First-principles data

[PBEsol] Mn solute at the Σ7(21-30)[0001] STGB in hcp Ru, 0.61 nm² per solute atom (remark: only its sign in r2SCAN was checked against measurements; the host has moments that may be an artifact): Rice-Wang change in work of separation per solute atom, solute left in its as-cleaved position (negative if embrittling) = -0.32 eV
[PBEsol] Ru solute at the Σ19 (116)/[1-10] symmetrical tilt grain boundary of bcc Mo, 0.61 nm² per solute atom (remark: only its sign in r2SCAN was checked against measurements): free-surface minus interface segregation energy per solute atom (Rice-Wang, negative = embrittling), with the most stable site on either fracture surface = 0.04 eV
[r²SCAN] S at the coincidence heterointerface of Cu(111) on Si-terminated 3C-SiC(111), one solute per 0.72 nm² of interface, lattice-matched at 13:9 surface cells with a 13.9° twist, mismatch strain of -1.4% and -1.4% taken up by SiC (remark: this method missed its lab check; an idealized interface, with no sites tried inside the SiC; the conductor would break within itself first): Rice-Wang embrittlement energy per solute atom, signed negative for embrittlers and positive for cohesion enhancers, solute ending up on the Cu fracture surface = -0.84 eV, change in the Griffith work of interfacial separation due to the solute (solute on the Cu fracture surface) = -0.19 J/m²
[r²SCAN] W substituting for Ni at the Σ5 (310)[001] symmetric tilt grain boundary in NiAl with the CsCl structure, 0.78 nm² per solute atom (remark: not checked against measurements; the host has moments that may be an artifact): Rice-Wang change in work of separation per solute atom, solute left in its as-cleaved position (negative if embrittling) = 1.48 eV, change in the Griffith work of interfacial separation due to the solute (solute left at the site where cleavage finds it) = 0.30 J/m², E(solute at its as-cleaved free-surface site) − E(solute substituted in bulk NiAl) = 0.02 eV
[r²SCAN] S at the Rh(111)/TiN(111) coincidence interface with Ti-terminated TiN, one solute per 1.00 nm² of interface, lattice-matched at 16:13 surface cells with a 13.9° twist, mismatch strain of -0.4% and -0.4% taken up by TiN (remark: this method missed its lab check; an idealized interface, with no sites tried inside the TiN; the conductor would break within itself first): change in Griffith work of interfacial separation per solute atom (Rice-Wang, negative if embrittling), solute on the TiN fracture surface = -3.96 eV, change in interfacial work of separation ΔW_sep per area, solute on the TiN side after fracture = -0.63 J/m²
[RPBE] Ti at the fcc Cu Σ9 (221)[1-10] symmetric tilt GB, 0.77 nm² per solute atom (remark: only its sign in r2SCAN was checked against measurements): Rice-Wang change in work of separation per solute atom, solute left in its as-cleaved position (negative if embrittling) = 0.58 eV
[PBEsol] Ag at the Σ11 (113)[1-10] symmetric tilt grain boundary in fcc Rh, one solute atom per 0.84 nm² (remark: only its sign in r2SCAN was checked against measurements): Rice-Wang change in work of separation per solute atom, solute left in its as-cleaved position (negative if embrittling) = -1.06 eV
[r²SCAN] O on an interstitial site at the (113) twin boundary in C54-structured TiSi2, one impurity atom per 0.72 nm², a being the shortest cell edge and c the longest (remark: not checked against measurements; the fracture surfaces are metastable): free-surface minus interface segregation energy per solute atom (Rice-Wang, negative = embrittling), with the most stable site on either fracture surface = -1.51 eV, solute-induced change in work of separation, with the solute at its most stable site on either fracture surface = -0.34 J/m², energy to transfer the solute from an interstitial site in bulk TiSi2 to its most stable site on either fracture surface = -3.61 eV
[RPBE] interstitial C at the Σ3 (112)[1-10] symmetric tilt grain boundary in fluorite CoSi2, one solute atom per 1.04 nm² (remark: not checked against measurements; the fracture surfaces are metastable): free-surface minus interface segregation energy per solute atom (Rice-Wang, negative = embrittling), with the most stable site on either fracture surface = -1.04 eV
[r²SCAN] fcc Ir Σ7 (321)[-111] symmetrical tilt boundary containing B, 0.83 nm² per solute atom (remark: only its sign was checked against measurements): free-surface minus interface segregation energy per solute atom (Rice-Wang, negative = embrittling), with the most stable site on either fracture surface = -0.24 eV, solute-induced change in work of separation, with the solute at its most stable site on either fracture surface = -0.05 J/m²
[PBEsol] interstitial C at the coincidence interface of Al3Sc(111) with Ta-terminated WC-type TaN(0001), one solute atom per 0.87 nm², matched at 1:4 surface cells, rotated by 0°, TaN strained by -1.6% and -1.6% (remark: the same calculation in r2SCAN missed its lab check; an idealized interface, with no sites tried inside the TaN; a lower, rearranged form isn't counted; the conductor would break within itself first): change in Griffith work of interfacial separation per solute atom (Rice-Wang, negative if embrittling), solute on the TaN fracture surface = -0.33 eV
[r²SCAN] Si substituting for Al at the (112)[1-10] symmetric tilt grain boundary in θ-CuAl2, one solute atom per 0.83 nm² (remark: not checked against measurements; the fracture surfaces are metastable): free-surface minus interface segregation energy per solute atom (Rice-Wang, negative = embrittling), with the most stable site on either fracture surface = -0.75 eV, solute-induced change in work of separation, with the solute at its most stable site on either fracture surface = -0.15 J/m², E_seg^FS (substitutional in bulk CuAl2 → lowest-energy site on either fracture surface, negative = bound) = -0.82 eV